DFT results

Within r2SCAN meta-GGA, the Si PKA in silicon (space group Fd-3m, #227) (E_PKA = 27.1 eV, one run, T = 0 K, 144 atoms, CN = 4 (Si), initial velocity along [-0.04 -0.73 1], 35° off the PKA→bonded neighbor vector, impact parameter b = 0.6 Å to Si 3.8 Å ahead) (remark: not checked against measurements) is found to have a highest potential energy of any trajectory frame, referenced to the ideal crystal of 23.41 eV.

the reaction GaH3(OH2)(g) → GaH3(g) + H2O(g) was studied in B2GP-PLYP-D3(BJ)//ωB97X-D3(BJ) (remark: not checked against measurements), where its dissociation energy at 0 K equals 0.46 eV.